First-principles data

| compound | space group | case | theory | remark | result | lab value |
|---|---|---|---|---|---|---|
| Cu3Au-type Pt₃Mg | - | - | OFR2 | - | calculated bandgap energy 0.00 eV | - |
| Ti-Rh compound TiRh₅ | Cmmm | - | HSE06 hybrid DFT | - | density of states within about 0.2 eV of the Fermi energy 0.660 states/eV per atom | - |
| Cd₂InPN₄ | Pmn2₁ | - | DFT (PBEsol) | doubtful: the gap is so narrow that the bands may be inverted | hole eff. mass (directional harmonic avg.) 1.038 mₑ | - |
| magnesium zinc oxide MgZn₅O₆ | P3̄m1 | at 12 gigapascals | r2SCAN+D3(BJ)-ATM | - | lowest q = 0 optical phonon frequency ν_opt (minus sign if imaginary) 79.47 cm-1; one-third of the trace of the high-frequency dielectric tensor 4.259; long-wavelength index of refraction (isotropic average) 2.064; signed birefringence (nε − nω) -0.018 | - |
| La-Zn-Cu compound La₂ZnCu₃ | Pmm2 | - | r2SCAN meta-GGA | - | volumetric mass density 6.970 g/cc; mean nearest-neighbor separation 2.712 angstrom; lattice parameter a 3.862 angstrom; lattice parameter b 4.374 angstrom; lattice constant c 7.529 angstrom; mean distance between the zinc site and the 3 closest atoms 2.520 angstrom | - |
| K₄HCl₂Br | P2/m | - | DFT (PBEsol) | - | ε(0) 7.9 | - |
| Cu₂ZnSiS₂Se₂ | Fmm2 | - | MACE-MPA-0 (machine-learned potential) | - | ΔHf -0.47 eV per atom | - |
| V4Se4BrCl3 | Cm | - | HSE06+D3(BJ) | - | average electron effective mass 1.19 mₑ | - |
| KH2N | P21/m | - | DD-RSH-CAM | - | calculated bandgap energy 5.82 eV | - |
| Heusler Co₂FeSn | Fm3̄m | - | PET-OMat-S (machine-learned potential) | - | ΔHf -0.02 eV per atom | - |
| ZrPd2Cu | I4/mmm | - | MACE-MPA-0 (machine-learned potential) | - | lowest q = 0 optical phonon frequency ν_opt (minus sign if imaginary) 125.0 cm-1 | - |
| PbMg₄SeTe₄ | I4/mmm | - | SCAN | - | calculated bandgap energy 0.80 eV | - |
| Hg₄S₃Se | Cm | - | PET-OMat-S (machine-learned potential) | - | lowest q = 0 optical phonon frequency ν_opt (minus sign if imaginary) 24.05 cm-1 | - |
| barium bismuth oxide BaBi₂O₆ | P3̄1m | - | GW (G0W0@HSE06) | - | calculated bandgap energy 3.66 eV | optical gap 1.93 eV (diffuse reflectance) |
| W₂Ti₂Ge₃Si₅ | P4mm | - | HSEsol | - | V/N 14.0 Å³/atom | - |
| barium rhodium boride BaRh₃B₂ | P6/mmm | +2% biaxial strain parallel to (0001) | PBEsol+SOC | - | density of states within about 0.2 eV of the Fermi energy 0.292 states/eV per atom | - |
| CaZrP2 | R-3m | - | GAM | without LO-TO splitting | top zone-centre optical mode 323 cm-1 | - |
| Ag2AuGaF6 | C2/m | - | MGGAC | - | hole eff. mass (directional harmonic avg.) 2.578 mₑ | - |
| ZrHf2W | P4/mmm | on the lattice of ZrTi2W | vdW-DF-cx | - | density of states within about 0.2 eV of the Fermi energy 1.309 states/eV per atom; average Fermi velocity 4.362 10⁵ m/s | - |
| SiGe9 | I-4m2 | - | MACE-MPA-0 (machine-learned potential) | - | lowest q = 0 optical phonon frequency ν_opt (minus sign if imaginary) 66.36 cm-1 | - |
| Ba-Mg-Al compound Ba₄MgAl | P4/mmm | - | LAK | - | density of states within about 0.2 eV of the Fermi energy 0.776 states/eV per atom | - |
| Y6Ge3Se2S | C2/m | - | DFT (PBEsol) | - | bulk modulus B0 75 GPa | - |
| Ti-Mg compound Ti₃Mg₅ | Pmmm | at the lattice parameters of Ti₃In₅ | r2SCAN meta-GGA | - | mean nearest-neighbor separation 2.978 angstrom; mean distance between the magnesium site and the 12 closest atoms 3.052 angstrom | - |
| yttrium niobium oxide YNbO₄ | F4̄3m | - | AM05 | - | average electron effective mass 1.03 mₑ | - |
| scandium gold fluoride ScAuF₆ | R3̄ | - | HSE06 hybrid DFT | - | density of states within about 0.2 eV of the Fermi energy 0.895 states/eV per atom | - |
| lanthanum gallium aluminum germanide La₂GaAl₂Ge | Amm2 | - | HSE06 hybrid DFT | - | density of states within about 0.4 eV of the Fermi energy 0.359 states/eV per atom | - |
| AgSnGaF6 | P312 | -3% biaxial strain in the (11-20) plane, other dimensions held | DFT (PBEsol) | - | E_strain 11.32 meV atom⁻¹; average in-plane stress (tensile positive) -4.143 GPa | - |
| Mg3Ti4Al | P4/mmm | - | PBEsol+SOC | - | calculated bandgap energy 0.00 eV | - |
| Mg2SeTe | I-42d | - | revTPSS | - | calculated bandgap energy 2.64 eV | - |
| LuGe₂TaO₈ | I4̄ | - | DFT (PBEsol) | without LO-TO splitting | top zone-centre optical mode 777 cm-1 | - |
| strontium gold bismuth oxide Sr₂AuBiO₆ | C2/m | +0.8% biaxial strain parallel to (010) | DFT (PBEsol) | - | ε(0) 16.9 | - |
| Si₂C₃ | I4̄m2 | - | TM | - | ΔHf 0.01 eV per atom | - |